First-principles data

LAK on r²SCAN geometries gives a Zn atom (bonded to 5 O; 2.77 Å from the defect) at interstitial H (charge -1; as a hydroxyl; nearest metals Zn at 2.5 Å, Ga at 2.5 Å, Zn at 2.6 Å, Ga at 2.7 Å and Zn at 2.8 Å) in amorphous In-Ga-Zn-O (In:Ga:Zn = 1:1:2) (remark: such values missed their lab check; a learned potential made the glass; metals trap two of the electrons, and in HSE06 such forms are almost never as stable as charge +1; includes a lasting rearrangement of the glass) a ⁶⁷Zn quadrupole coupling constant (C_Q) of 22.4 MHz.
DFT (r2SCAN) predicts that a Ga atom (bonded to 4 O at 1.84 to 1.91 Å) in a-InGaO (In:Ga = 2:1) (non-defective cell, melt-quench realization 8) (remark: such values missed their lab check; a learned potential made the glass) has a ⁷¹Ga quadrupolar coupling constant C_Q of 11.7 MHz and an EFG asymmetry parameter η of 0.69.
DFT (r2SCAN) predicts that the O_i-Ga_Ge complex in diamond-cubic Ge (space group Fd-3m, cubic) (at the measured lattice, charge -1, atom: Ga with 4 Ge at 2.41 to 2.43 Å, part of the defect) has a ground-state Bader charge of Ga of 0.31 e.
DD-RSH-CAM predicts that W on Al's site in InAl3P4 (space group P-43m) (an ordered alloy) has a ZPL (h⁺ capture at q = 0) of 1.50 eV, a relaxation energy E_rel (hole capture, initial charge 0) of 0.20 eV, a ⟨ħω⟩ (h⁺ capture, initial q = 0) of 40 meV, a Huang–Rhys factor S (lower bound, hole capture, q = 0) of 4.9, a classical hole capture barrier (q = 0) of 2.15 eV and a peak photon energy emitted if hole capture by the 0 charge state is radiative of 1.30 eV.
harmonic transition-state theory on RPBE//rev-vdW-DF2 predicts that cleavage of AlFI3* into AlFI2* + I* on a D0₂₃ ZrAl3(110) slab terminated by Al has a log10(kf/s⁻¹) at 200 °C of 7.2, a log10(kf/s⁻¹) at 300 °C of 8.1, a log10(kf/s⁻¹) at 400 °C of 8.8 and a log10 of the reverse rate coefficient in s⁻¹ per surface site at 300 °C, for unit coverages of the reacting species of -1.1.
r²SCAN+rVV10 on rescaled rev-vdW-DF2 geometries predicts that a single Ga_N substitutional defect in the first atomic layer of TiN(100) (Ga moves off-site on relaxation) (remark: the same calculation in rev-vdW-DF2 missed its lab check on pure metals; run without spin, though it may be magnetic) has a Ga-for-N substitution energy relative to gas-phase GaH3 less 3/2 H2 (Ga source) and gas-phase NH3 less 3/2 H2 (N sink) of 0.72 eV and a segregation energy ΔE_seg referenced to a like site 4.3 Å beneath the surface (negative values favour this site) of -4.64 eV.
PW6B95-D3(BJ)//ωB97X-D3(BJ) predicts that the gas-phase ligand exchange via proton transfer RhCl3 + HN(CH3)2 → Rh(N(CH3)2)Cl2 + HCl (remark: the same calculation in ωB97M-V missed its lab check on activation energies; a ground state's spin is unsure) has a ΔH‡(298 K) relative to separated reactants on the singlet surface of -43.9 kJ mol⁻¹.
harmonic transition-state theory on rev-vdW-DF2 predicts that Al(CH3)2* + WCl6* → Al(CH3)2Cl* + WCl5* on W(110) (remark: this method missed its lab check on barriers; no saddle was found on the path; further bonds break past the saddle) has a log10 of the forward reaction rate per site in s⁻¹ at unit coverages and 200 °C of 12.5, a log10 of the forward reaction rate per site in s⁻¹ at unit coverages and 300 °C of 12.6, a log10 of the forward reaction rate per site in s⁻¹ at unit coverages and 400 °C of 12.6 and a log10 of the reverse rate coefficient in s⁻¹ per surface site at 300 °C, for unit coverages of the reacting species of -18.1.
r²SCAN ΔSCF on r²SCAN+rVV10 geometries gives a C atom (bonded to 3 H and Pt; one of 2 alike) of intact adsorbed Pt(MeCp)Me3 on clean monoclinic HfO2(-111) surface (areal coverage of 0.76 per square nanometer) (remark: not checked against measurements) a core-level C 1s binding-energy shift (relative to C bonded to 3 H and Pt in gaseous Pt(MeCp)Me3) of 0.03 eV, an initial-state part of the C 1s shift (relative to C bonded to 3 H and Pt in gaseous Pt(MeCp)Me3) of 0.86 eV and a final-state (screening) part of the C 1s shift (relative to C bonded to 3 H and Pt in gaseous Pt(MeCp)Me3) of -0.83 eV.
DFT-PBEsol predicts that Si,C-codoped wurtzite AlN with 2.08% of the cation sites occupied by Si and 2.08% of the anion sites by C (no applied stress, one quasirandom Al47SiCN47 supercell, single-domain homogeneous reversal by way of the h-BN-type structure) (remark: not checked against measurements) has a ΔEsw (switching barrier) of 203.0 meV per formula unit, an energy difference between the reversed and initial states at fixed dopant positions of 0.0 meV per formula unit and a ferroelectric polarization Ps along c, half of the total reversal 2P_s of 134.7 μC/cm².
PBEsol on r²SCAN+rVV10 geometries gives a free-standing (100) slab of tetragonal (P42/nmc) Hf0.5Zr0.5O2 with 8 cation layers (indexed on a 3.6 × 3.6 × 5.2 Å cell, Hf and Zr in alternate planes, with 1 × (3 O replaced by 2 N) on each face per 37 Å² cell) (remark: not checked against measurements; it may have no barrier to the lower form; only metastable) a surface energy γ (mean of both faces, relative to the crystal and free NH3 and H2O at 0 K) of 3.24 J m-2, an energy measured from bulk monoclinic (P21/c) and reservoirs of free NH3 and H2O at 0 K of 1044.7 meV per cation and an absolute electrostatic potential energy difference between the vacuum regions on either side of the slab of 0.24 eV.
DFT-PBEsol predicts that ordered Mg-for-Ga substitution (1 per 8 Ga sites) in GaN (space group P6_3mc, hexagonal) (wurtzite phase, neutral Ga7MgN8 cell with P3m1 symmetry) has a mean a-axis lattice parameter in terms of the host cell of 3.202 Å and an average c-axis length normalized to the host unit cell of 5.220 Å.
r²SCAN with half a core hole gives an O atom (of a hydroxyl; neighbours Ga at 1.89 Å (which has 4 O), Ga at 1.92 Å (4 O); H at 0.973 Å; 0.97 Å from the defect) at interstitial H (charge +1; as a hydroxyl; nearest metals Ga at 2.4 Å, Ga at 2.5 Å, Ga at 2.7 Å, Ga at 3.0 Å and Ga at 3.5 Å) in Ga2O3 in the amorphous state (spectral broadening 1 eV, measured ZnO peak used as the energy calibration standard) (remark: not checked against measurements; a learned potential made the glass; includes a lasting rearrangement of the glass) a maximum cross-section σ_max of the 1st of 2 O K-edge absorption peaks of 1.34 Mb and a peak absorption cross section at the oxygen K edge (2nd peak out of 2) of 1.50 Mb.
LAK on r²SCAN geometries gives an O atom (bonded to 3 In and 1 Ga; 3.65 Å from the defect) at interstitial H (charge -1; as H on metal; nearest metals In at 1.8 Å, In at 1.9 Å, Ga at 2.9 Å, Ga at 3.0 Å and Ga at 3.1 Å) in amorphous In-Ga-Zn-O (In:Ga:Zn = 3:2:1) (remark: such values missed their lab check; a learned potential made the glass; usually not the lowest form at this charge; includes a lasting rearrangement of the glass) a C_Q(¹⁷O) of 2.00 MHz.
DFT-PBEsol gives the band of the antisymmetric N-H stretch of weakly hydrogen-bonded NH2 bonded to Hf and Si (one mode per cell) at the reacting site after the step N-H* + HfBr4 → N-HfBr3* + HBr on β-Si3N4(0001) with 6.0 NH2 and 6.0 NH per nm² (1.5 nm² cell) (remark: not checked against measurements; the product may have lower forms) an infrared intensity per cell for polarization perpendicular to the surface of 29 km/mol.
r²SCAN ΔSCF on HSE06+D3(BJ) geometries predicts that an S atom (bonded to 3 Mo at 2.36 to 2.37 Å; 3.2 Å from the defect's centre; 1.5 Å into the monolayer MoS2 from the other interface) at an S vacancy (charge -1; spin moment 1 μB; 1.6 Å into the monolayer MoS2 from the interface) in a stack of monolayer MoS2 capped with amorphous Al2O3 (remark: atoms' shifts narrowly missed their lab check; one small model of the interface; the mean of any spin-split line) has a chemical shift of the S 2p line relative to its mean in defect-free monolayer MoS2 of -0.49 eV.